Simulation summary

Li2ZrCoCu2Al3 (space group Amm2)
functional: SG4
volume: 14.4 Å³ per atom

Ga5P3As2 (space group Cm), (010) surface, 5.9 Å film
functional: HSE06
ionization potential: 5.68 eV

Ni1 O4 Te1 (space group P-1), neutral interstitial oxygen (O_i), 36-atom supercell
functional: HLE17
net spin moment of the cell: 0.000 μB
largest spin moment on one atom: 1.613 μB

ordered Hf0.25Ti1.75N (space group Imm2), neutral nitrogen monovacancy (V_N) (site 2 of 3), vs. pure elements, 36 atoms/cell
functional: PBEsol
defect formation energy: 4.73 eV